With harmonic transition-state theory on rev-vdW-DF2, we obtain for the reaction Ir(CH2CHCHCH2)(Cp)* → Ir(CH2CHCHCH2)* + (Cp)* on Ir(211) precovered with 7.7 NH per nm² (slab cell with a surface area of 1.82 nm²) (remark: this method missed its lab check on clean surfaces' barriers; any barrier to entering the layer is left out; may be too fast, as any rise to the separated fragments isn't counted) a log10 of the reactive sticking probability at 300 °C, assuming no blocking by the layer of -0.1.